Simulation summary

aqueous conversion of [Ru(C3H2O4)(H2O)4] (octahedral, singlet, ligand bound by 2 carboxyl O) to [Ru(C3H2O4)(H2O)5] (octahedral, singlet, ligand bound by 1 carboxyl O), balanced by liquid water; ligand, in any protonation state: malonate
functional: ωB97M-V/SMD//B3LYP-D4 with no outer waters
remark: not checked against measurements
standard Gibbs energy change at 25 °C: 18.9 kJ/mol

aqueous conversion of [ZrCl(OH)(H2O)6]²⁺ (dodecahedral, singlet) to [ZrCl(OH)(H2O)5]²⁺ (pentagonal bipyramidal, singlet), balanced by liquid water
functional: ωB97M-V/SMD//B3LYP-D4 with no outer waters
remark: not checked against measurements
standard Gibbs energy change at 25 °C: -4.3 kJ/mol

aqueous conversion of [TiF(OH)(H2O)4]²⁺ (octahedral, singlet) to [TiF(OH)(H2O)5]²⁺ (pentagonal bipyramidal, singlet), balanced by liquid water
functional: ωB97M-V/SMD//B3LYP-D4 with no outer waters
remark: not checked against measurements
standard Gibbs energy change at 25 °C: 31.4 kJ/mol

aqueous conversion of [Sn(NH2OH)(H2O)5]²⁺ (distorted pentagonal pyramidal, singlet, ligand bound by 1 O on N, protonated at amine N) to [Sn(NH2OH)(H2O)4]²⁺ (square pyramidal, singlet, ligand bound by 1 O on N, protonated at amine N), balanced by liquid water; ligand, in any protonation state: hydroxylamine
functional: r2SCAN-D4/SMD//B3LYP-D4 with no outer waters
remark: not checked against measurements
standard Gibbs energy change at 25 °C: -4.6 kJ/mol